[DFT-HSE06] SnSi3 (P-4m2): calculated widest gap near the Fermi level = 0.574 eV, calculated gap between filled and empty levels = 0.574 eV
[HSEsol] CuSc2Si3 (No. 69), Ti atom occupying a Sc lattice site (next to 2 Cu and 10 Si), 1 of 12 replaced: density of states within about 0.4 eV of the Fermi level = 0.258 states/eV per atom
[DFT (LDA)] ClF2GeRb (No. 11): calculated widest gap near the Fermi level = 3.564 eV, calculated gap between filled and empty levels = 3.564 eV
[DFT-PBEsol] Pb3S2Se (No. 15), Sb atom occupying a Se lattice site, 1 of 6 replaced: calculated gap between filled and empty levels = 0.000 eV
[DFT-PBEsol] GeMo5Nb6 (No. 71), (001) facet, 6.8 Å slab: surface energy = 3.03 J/m²
[r2SCAN+rVV10+SOC] HfPdSi (No. 189): density of states within about 0.2 eV of the Fermi level = 0.357 states/eV per atom
[r2SCAN+rVV10] Ti2Cr2GaS8 (Imm2): density of states within about 0.4 eV of the Fermi level = 0.117 states/eV per atom, spin polarisation near the Fermi level = 60.37 %, largest spin moment on one atom = 2.798 μB
[PET-OMAD-S (machine-learned potential)] Ta2MoN3 (P-62m), (10-10) surface, 13.4 Å film: surface energy = 3.24 J/m²
[DFT-PBEsol] GaVZn2 (No. 123), neutral Zn-on-Ga antisite defect, 32-atom supercell: density of states within about 0.4 eV of the Fermi level = 0.392 states/eV per atom
[DFT-PBEsol] BeNaSb (No. 194), (11-20) facet, 6.2 Å slab: ionization potential = 4.40 eV
[rVV10] Re2SSeTe2 (P-1), sheet, 3 layers: hole mass (harmonic mean over directions) = 2.280 m_e
[SevenNet-l3i5 (machine-learned potential)] Au2Bi2Sn (No. 11): volume = 27.1 Å³ per atom